DFT results

With r²SCAN+rVV10, we obtain for NaHoCl4 (P2/c, #13) a heat of formation of -2.5 eV/atom.
Calculations on NdFeSi (P4/nmm, #129) (ISPIN = 1) with DFT-r2SCAN yield a heat of formation of -0.4 eV/atom.